{"formula": "2H-MoSe2:Te (P63/mmc, 6.25% Se-site substitution, [Te] = 2.0×10²¹ cm⁻³)", "case": "bulk layered crystal, periodic array of neutral dopants, at the undoped r2SCAN+rVV10 lattice, no spin-orbit coupling", "xc": "TASK on r2SCAN+rVV10 geometries", "remark": "not checked against measurements", "energy shift on doping of the lowest component of the split conduction band minimum [eV]": -0.043, "unfolded spectral weight of the lowest component of the split conduction band minimum [%]": 85, "dopant-induced shift of the second-lowest CBM sublevel [eV]": 0.036, "spectral weight of the second-lowest level of the split conduction band edge [%]": 12}
{"formula": "polar orthorhombic (Pca21) HfO2 with Sc on 6.25% of the cation sites and compensating vacancies on 1.56% of the O sites", "case": "(001) film at -1% biaxial strain, one quasi-random Hf30Sc2O63 cell, uniform polarization reversal with the polar and spacer layers swapping roles", "xc": "LDA", "remark": "the same calculation in r2SCAN+rVV10 missed its lab check; real films switch at far lower fields", "intrinsic E_c from the steepest slope of the path (forward) [MV/cm]": 14.8, "ideal coercive field from the steepest point of the switching energy profile, backward [MV/cm]": 13.7}
{"formula": "Sn-substituted InAs (F-43m, As-site dopant fraction 6.25%, dopant concentration 1.1×10²¹ cm⁻³)", "case": "periodic array of neutral dopants, at the undoped r2SCAN+rVV10 lattice, no spin-orbit coupling", "xc": "LAK on r2SCAN geometries", "remark": "not checked against measurements", "Ω_cell × rms hole–dopant matrix element M_kk′ for k and k′ 0.73 Å⁻¹ apart at 0.26 eV from the band edge [eV Å³]": 200}
{"formula": "silanol-terminated SiO2 (α-cristobalite, (101) face) with 4.9 single ≡Si–OH sites per nm²", "case": "C atom (in C8H17FeN2; bonded to 2 N and C) of the adsorbed product of the step O-H* + Fe(iPr-amd)2 → O-Fe(iPr-amd)* + HiPr-amd (iPr-amd = N,N'-diisopropylacetamidinato), coverage 0.61 per nm²", "xc": "r2SCAN+rVV10", "remark": "the product may have lower forms", "d_min(C–N) [Å]": 1.33, "longest C–N bond length [Å]": 1.34, "d_C-C [Å]": 1.50, "vertical distance above the highest heavy atom of the adsorbate-free surface [Å]": 2.7}
{"formula": "MoF6 adsorbed on amorphous HfO2 with 6.7 F per nm²", "case": "coverage 0.84 per nm², intact", "xc": "r2SCAN+rVV10", "remark": "one small patch, and a learned potential made the glass; the surface is metastable, as it has a lower form; a bond of the surface opens", "shortest F_ads–Hf_surf bond distance [Å]": 2.10, "shortest Mo_ads–O_surf bond distance [Å]": 1.77, "largest adsorption-induced change in Mo-F bond length [Å]": 0.273}
{"formula": "2H-AlN", "case": "carbon-germanium pair (C_N–Ge_Al), charge -1, spin 1/2, about Cs symmetry, nucleus: N with 3 Al at 1.86 to 1.87 Å and 1 Ge at 2.05 Å, 2.05 Å from the atom with the most spin", "xc": "r2SCAN on HSE06 geometries", "remark": "this charge is never the stable one", "¹⁴N nuclear quadrupole coupling constant [MHz]": 1.23, "Voronoi atomic spin population ρ [electrons]": 0.126}
{"formula": "an N vacancy near the interface of Al2O3 on GaN(0001)", "case": "0.9 Å into the GaN from interface 2, the N face, (000-1), of GaN against Al2O3", "xc": "HISS", "remark": "one site in one model; shallow levels aren't counted; includes a wider rearrangement of the stack; the defect moves or rebonds away from this site", "lowest-energy charge state with the Fermi level at the GaN valence band edge [e]": 3, "stable charge state for the Fermi level at the GaN conduction band minimum [e]": 1}
{"formula": "a-GaZnO (Ga:Zn = 1:1)", "case": "O atom (bonded to 2 Ga and 1 Zn; 3.08 Å from the defect) at an O vacancy (charge +2; the missing O was bonded to 1 Ga and 2 Zn; nearest metals Ga at 2.3 Å, Zn at 2.4 Å, Zn at 2.9 Å, Ga at 2.9 Å and Ga at 3.1 Å)", "xc": "r2SCAN", "remark": "not checked against measurements; a learned potential made the glass; without the cell's charged background, about 0.2 eV higher per unit of positive charge; with the core hole its sign may differ", "initial-state O 1s binding energy relative to the average for oxygen in the defect-free film [eV]": 0.23, "initial-state ΔBE(O 1s) vs. the same atom without the defect [eV]": 0.42}
{"formula": "La atom dissolved interstitially in amorphous Cu50Ta50", "case": "relaxed from the largest voids, mean over sites", "xc": "RPBE on r2SCAN geometries", "remark": "the same calculation in r2SCAN missed its lab check; a learned potential made the glass; other atoms move most in some hops; single hops understate the barrier to diffusion", "energy barrier of the most facile single hop [eV]": 1.13}
{"formula": "MoO2Br2(ads) → MoO2Br(ads) + Br(ads) on Mo(321) at a NH precoverage of 12.6 nm⁻²", "case": "1.11 nm² cell", "xc": "r2SCAN+rVV10//rev-vdW-DF2", "remark": "the same calculation in rev-vdW-DF2 missed its lab check on clean surfaces' barriers; it may split as it lands; a ligand has nearly left the adsorbed molecule", "forward barrier E_a,fwd, referenced to the adsorbed reactant [eV]": 0.18}
{"formula": "the fourth transition state in the aqueous cleavage of the Ge-O bond of Ge(OH)F2-OSiH3 (a cluster model of SiGe's oxide) by H2O2 (keeping its O-O bond)", "case": "3 further explicit waters, etchant at 1 mol/L, associative path; at this point: H transfer", "xc": "B3LYP-D4/C-PCM", "Ge–O distance to the leaving group [Å]": 1.931, "abs(ν_imag) [cm⁻¹]": 538}
{"formula": "a-InZnO (In:Zn = 5:1)", "case": "Zn atom (bonded to 4 O; 3.44 Å from the defect) at interstitial H (charge +1; as a hydroxyl; nearest metals Zn at 2.5 Å, In at 2.6 Å, In at 2.6 Å, In at 3.0 Å and Zn at 3.2 Å)", "xc": "LAK on r2SCAN geometries", "remark": "such values missed their lab check; a learned potential made the glass", "⁶⁷Zn quadrupole coupling C_Q (eQV_zz/h) [MHz]": 23.2}
{"formula": "pristine tantalum (110) substrate", "case": "surface Ta atom (bonded to 10 Ta, and to Cl of the adsorbate; level with the adsorbate-free surface's top heavy atom; one of 5 alike) beside the adsorbed product of the step WCl5 → WCl4* + Cl*, coverage 0.81 per nm²", "xc": "r2SCAN ΔSCF on r2SCAN+rVV10 geometries", "remark": "its lab check passed, but had no case like this; the product may have lower forms", "E_B(Ta 4f7/2) (E_F = 0, calibrated to one experimental line) [eV]": 21.99, "Ta 4f7/2 core-level shift with respect to the substrate line [eV]": 0.42, "Ta 4f7/2 initial-state shift vs. the substrate line [eV]": 0.55, "Ta 4f7/2 final-state shift vs. the substrate line [eV]": -0.13}
{"formula": "MgZnSe2", "sg": "P-4m2", "case": "P on Mg's site, an ordered alloy", "xc": "r2SCAN+rVV10", "unpaired electron count at charge +3": 0.0, "unpaired electron count at charge +2": 1, "unpaired electron count at charge +1": 0.0, "unpaired electron count at charge 0": 1, "unpaired electron count at charge -1": 0.0, "on-site magnetic moment of P in the +2 charge state, integrated over the PAW sphere [Bohr magnetons]": 0.13}
{"formula": "oxygen interstitial (O_i) in low-density amorphous InGaZnO4, density 4.75 g/cc", "case": "charge -2, as an oxide ion, with O bonded to Ga at 1.86 Å, In at 2.12 Å, In at 2.12 Å", "xc": "r2SCAN", "remark": "a learned potential made the glass", "highest local vibrational mode frequency of the defect (harmonic, frozen host) [cm⁻¹]": 632, "AIM charge q(O) of that atom [e]": -1.31}
{"formula": "HfZrO4", "sg": "No. 7", "case": "tungsten-hydrogen pair (W_Hf–H_i), polar orthorhombic phase, Hf and Zr in alternate (001) planes, charge +1, spin 1, about C1 symmetry, nucleus: Hf with 7 O at 2.04 to 2.26 Å, 3.48 Å from the atom with the most spin", "xc": "HSE06", "Voronoi atomic spin population ρ [electrons]": 0.004, "integrated d spin density inside the atomic PAW sphere [electrons]": 0.003}
{"formula": "Dy2O3", "sg": "No. 206", "case": "magnesium substituting for dysprosium, on the 8a site with 6 O neighbours at a mean 2.28 Å", "xc": "HSE06", "displacement of Mg from the lattice site in charge state +3 [Å]": 0.49}
{"formula": "wurtzite AlN co-doped with Zn on 4.17% of cation sites and O on 4.17% of anion sites", "case": "stress-free, one quasi-random Al46Zn2N46O2 cell, lowest unconstrained path found for polarization reversal in 48 formula units", "xc": "r2SCAN+rVV10", "remark": "not checked against measurements", "activation barrier for ferroelectric switching [meV per formula unit]": 90.2}
{"formula": "a-InGaZnO (In:Ga:Zn = 1:3:6)", "case": "O atom (bonded to 1 Ga and 3 Zn; 3.06 Å from the defect) at an O vacancy (charge 0; the missing O was bonded to 1 Ga and 2 Zn; nearest metals Zn at 1.3 Å, Ga at 1.6 Å, Ga at 2.8 Å, Zn at 2.9 Å and Zn at 3.4 Å)", "xc": "r2SCAN", "remark": "such values missed their lab check; a learned potential made the glass; the sign means little, as η is near 1", "¹⁷O quadrupolar coupling constant C_Q [MHz]": 2.90, "electric field gradient asymmetry parameter": 0.93}
{"formula": "cubic Y2O3", "sg": "No. 206", "case": "antimony substituting for yttrium, on the Y site with 6 O neighbours at a mean 2.28 Å, net spin 1 μB at charge -1 and 0 μB at charge -2", "xc": "HSE06", "remark": "one charge is never the lowest (negative U); the host also self-traps holes; such energies were too low in their lab check", "vertical emission energy for recombination of a valence band hole with the defect in charge state -2 [eV]": 3.14, "E_opt (vertical), hole photoionization to the valence band from charge -1 [eV]": 5.39}
{"formula": "Cr_1 on Cu(110)", "xc": "r2SCAN+rVV10", "minimum adatom–Cu distance at the TS of the lowest-barrier hop [Å]": 2.43, "h_TS of the easiest hop (zero at the clean surface's outermost atom) [Å]": 1.34, "q_Bader(TS), lowest-barrier hop [e]": 0.56, "adatom local spin magnetic moment, magnitude, by Hirshfeld analysis at the saddle of the minimum-barrier hop [Bohr magnetons]": 4.40}
{"formula": "GaMe3 adsorbed on GaN(0001), with H on three in four of the top Ga atoms", "case": "coverage 0.95 per nm², reacted: split into GaC2H6 (on H) and CH3 (on Ga), 1 Ga-C bond opened", "xc": "HSE06-D3//r2SCAN+rVV10", "remark": "not checked against measurements; the slab has an unscreened polarization field; other products may be lower", "reactive chemisorption energy, gas-phase reference (negative = exothermic) [eV]": -2.15}
{"formula": "a-InGaZnO (In:Ga:Zn = 4:2:3)", "case": "O atom (bonded to 3 In and 1 Zn; 3.10 Å from the defect) at an O vacancy with one H 3.7 Å away (charge -1; as H on metal; the missing O was bonded to 1 In, 1 Ga and 2 Zn; the metals nearest to the vacant site are Zn at 1.6 Å, In at 2.0 Å, In at 2.2 Å, Zn at 2.3 Å and Ga at 3.0 Å)", "xc": "r2SCAN", "remark": "not checked against measurements; a learned potential made the glass; it may ionize in a larger cell; metals trap two of the electrons, and in HSE06 such forms are almost never as stable as charge +1; without the cell's charged background, about 0.2 eV higher per unit of positive charge; with the core hole its sign may differ", "initial-state O 1s binding energy relative to the average for oxygen in the defect-free film [eV]": -0.04, "initial-state ΔBE(O 1s) vs. the same atom without the defect [eV]": -0.19}
{"formula": "monoclinic ZrO2", "sg": "P21/c", "case": "C on O's site next to F on O's site, charge 0, spin 1/2, on the O site with 4 Zr at a mean 2.21 Å and the O site with 3 Zr at a mean 2.09 Å, about C1 symmetry, nucleus: Zr with 5 O at 2.03 to 2.30 Å, 1 C at 2.20 Å and 1 F at 2.35 Å, 2.2 Å from the atom with the most spin", "xc": "r2SCAN on HSE06 geometries", "remark": "this charge is never the stable one; the isotropic part is numerically unsure by about 3 MHz; the isotropic part lacks core polarization; in a test radical the isotropic part was over 25% off the all-electron value", "a_iso(⁹¹Zr) [MHz]": -24.7}
{"formula": "Si2N2O", "case": "recoiling O atom, sinoite structure, axes c < b < a, bonded to 2 Si, 200-atom cell at 0 K, kicked about 3° off [001], 79° from pointing at a bonded neighbour, on a line that passes 0.2 Å from the O atom 4.8 Å ahead, one trajectory after a recoil of 17.2 eV", "xc": "HSE06 on r2SCAN geometries", "remark": "not checked against measurements; may be off, as a trajectory didn't conserve energy well", "excess potential energy ΔE_pot over the pristine lattice at the trajectory's highest-energy snapshot [eV]": 13.98}
{"formula": "Cl-covered Ge(110)", "case": "reaction GeCl2(g) + Cl* → GeCl3* (insertion in a surface bond) at a surface Ge atom, 1.36 nm² cell", "xc": "ωB97M-V//r2SCAN+rVV10 with a CCSD(T) cluster correction", "remark": "not checked against measurements; includes the strain of a crowded layer", "precursor-state adsorption energy before reaction (negative = bound) [eV]": -0.44, "overall reaction energy, from the separated reactants to the product [eV]": 0.57}
{"formula": "interstitial N near the interface of SiO2 on Si(001) (model 2)", "case": "1.3 Å into the Si from interface 1, bonded to 3 Si at charge +1, bonded to 3 Si at charge -1", "xc": "HSE06", "remark": "one site in one model; a metastable level; includes a wider rearrangement of the stack; the defect moves or rebonds away from this site; this method missed its lab check; includes rebonding", "ε_vert(0→+1) − E_V(Si) [eV]": 0.07, "energy gained by relaxing the defect in charge state +1 from the geometry of charge state 0 [eV]": 0.78, "ΔQ between the relaxed geometries of charge states +1 and 0 [amu^½ Å]": 17.8}
{"formula": "scission of the Si-N bond of Si(NH2)2(OH)-NHSiH3 (a Si3N4 model cluster) by OH⁻ in aqueous solution", "case": "4 further explicit waters, etchant at 1 mol/L, associative path", "xc": "PBE0-D3(BJ)/SMD//B3LYP-D4", "remark": "this method missed its lab check; ωB97M-V's Si-N barriers are far below those from measured etch rates", "ΔG‡(25 °C, largest rise from reactants or any earlier minimum) [kJ/mol]": 60.9, "log10 of the reaction rate per bond in 1/s from the Eyring equation at 25 °C with 1 M etchant": 2.1}
{"formula": "an N dangling bond (backed by two Si) with Se in place of the N near the interface of Si3N4 on the polar faces of Al0.25Ga0.75N", "case": "3.3 Å into the amorphous Si3N4 from interface 1, the metal face, (0001), of Al0.25Ga0.75N against Si3N4", "xc": "HSE06", "remark": "one site in one model", "net spin magnetic moment in charge state 0 [Bohr magnetons]": 0.00, "minimum bond length at the Se atom (Se–Si bond), charge state 0 [Å]": 2.212, "q_IAO(Se), charge state 0 [e]": -0.33}
{"formula": "fluorinated β-Ga2O3(010), with 11.6 F per nm²", "case": "reaction Ga* + 3 F* + NH3(g) → Ga vacancy + GaF2(NH2)(g) + HF(g) at a top Ga atom (originally bonded to 3 F and 2 O), 1.37 nm² cell", "xc": "r2SCAN+rVV10", "remark": "this method missed its lab check on which materials etch; the surface is metastable, as it has a lower form", "overall reaction energy, normalised to the number of atoms removed [eV]": 5.23}
{"formula": "pristine iridium (111) substrate", "case": "C atom (bonded to 2 H, N and C; one of 4 alike) of intact adsorbed SiH2(NEt2)2, coverage 0.63 per nm²", "xc": "RPBE ΔSCF on r2SCAN+rVV10 geometries", "remark": "its lab check passed, but had no case like this; at best metastable, as a reacted form is lower", "E_B(C 1s) (E_F = 0, calibrated to one experimental line) [eV]": 284.93}
{"formula": "a-InGaO (In:Ga = 1:2)", "case": "O atom (bonded to 2 In and 1 Ga; 3.49 Å from the defect) at interstitial H (charge +1; as a hydroxyl; nearest metals Ga at 2.5 Å, Ga at 2.6 Å, Ga at 2.8 Å, Ga at 2.9 Å and In at 3.1 Å)", "xc": "r2SCAN", "remark": "not checked against measurements; a learned potential made the glass; includes a lasting rearrangement of the glass; without the cell's charged background, about 0.2 eV higher per unit of positive charge; with the core hole its sign may differ", "initial-state O 1s binding energy relative to the average for oxygen in the defect-free film [eV]": 0.01, "initial-state ΔBE(O 1s) vs. the same atom without the defect [eV]": -0.24}